Computed values

We ran PBEsol on 2H-CuInO2 (P63/mmc) and found that its lattice parameter a is 3.310 Å, its unit-cell parameter c is 11.54 Å, its density ρ is 6.380 g cm⁻³, its average distance from each atom to its closest neighbor is 1.915 Å and its shortest interatomic distance d_min is 1.824 Å.